TiCu2Tl2S4 (space group #132) by r2SCAN with spin-orbit coupling -> r²SCAN spin-splitting energy ΔE at the VBM 0.000 meV, valence-band-edge Rashba constant calculated with r²SCAN 0.00 eV Å, CB-edge spin splitting Δc from r2SCAN 0.000 meV, Rashba parameter at the conduction band minimum (r2SCAN) 0.00 eV Å, valley splitting Δv of the valence band edge at the r²SCAN level 0.000 meV
alpha-bismuth triborate by r2SCAN with spin-orbit coupling -> r²SCAN spin-splitting energy ΔE at the VBM 48 meV, valence-band-edge Rashba constant calculated with r²SCAN 0.37 eV Å, proportion of spin along one axis at the top of the valence band (r2SCAN meta-GGA) 99 %, overall single-axis fraction of the VBM spin texture (r2SCAN) 99 %, CB-edge spin splitting Δc from r2SCAN 176 meV
SnCu2RaTe4 (space group #23) by r2SCAN with spin-orbit coupling -> r²SCAN spin-splitting energy ΔE at the VBM 40 meV, valence-band-edge Rashba constant calculated with r²SCAN 0.64 eV Å, proportion of spin along one axis at the top of the valence band (r2SCAN meta-GGA) 73 %, overall single-axis fraction of the VBM spin texture (r2SCAN) 65 %, CB-edge spin splitting Δc from r2SCAN 23 meV
ScLiRb2Sb2 (space group #115) by r2SCAN with spin-orbit coupling -> r²SCAN spin-splitting energy ΔE at the VBM 155 meV, CB-edge spin splitting Δc from r2SCAN 1 meV, valley splitting Δv of the valence band edge at the r²SCAN level 155 meV
Cu3K3Sb2 (space group #166) by r2SCAN with spin-orbit coupling -> r²SCAN spin-splitting energy ΔE at the VBM 0.000 meV, valence-band-edge Rashba constant calculated with r²SCAN 0.00 eV Å, CB-edge spin splitting Δc from r2SCAN 0.000 meV, Rashba parameter at the conduction band minimum (r2SCAN) 0.00 eV Å, valley splitting Δv of the valence band edge at the r²SCAN level 0.000 meV
Lu2PbSe4 (space group #36) by r2SCAN with spin-orbit coupling -> r²SCAN spin-splitting energy ΔE at the VBM 25 meV, valence-band-edge Rashba constant calculated with r²SCAN 0.36 eV Å, proportion of spin along one axis at the top of the valence band (r2SCAN meta-GGA) 59 %, overall single-axis fraction of the VBM spin texture (r2SCAN) 57 %, CB-edge spin splitting Δc from r2SCAN 1 meV
PdAcYSe2S (space group #63) by r2SCAN with spin-orbit coupling -> r²SCAN spin-splitting energy ΔE at the VBM 0.000 meV, valence-band-edge Rashba constant calculated with r²SCAN 0.00 eV Å, CB-edge spin splitting Δc from r2SCAN 0.000 meV, Rashba parameter at the conduction band minimum (r2SCAN) 0.00 eV Å, valley splitting Δv of the valence band edge at the r²SCAN level 0.000 meV
antifluorite potassium hexabromoplatinate(IV) by r2SCAN with spin-orbit coupling -> r²SCAN spin-splitting energy ΔE at the VBM 0.000 meV, valence-band-edge Rashba constant calculated with r²SCAN 0.00 eV Å, CB-edge spin splitting Δc from r2SCAN 0.000 meV, Rashba parameter at the conduction band minimum (r2SCAN) 0.00 eV Å, valley splitting Δv of the valence band edge at the r²SCAN level 0.000 meV
MgCuI3 (space group #164) by r2SCAN with spin-orbit coupling -> r²SCAN spin-splitting energy ΔE at the VBM 0.000 meV, valence-band-edge Rashba constant calculated with r²SCAN 0.00 eV Å, CB-edge spin splitting Δc from r2SCAN 0.000 meV, Rashba parameter at the conduction band minimum (r2SCAN) 0.00 eV Å, valley splitting Δv of the valence band edge at the r²SCAN level 0.000 meV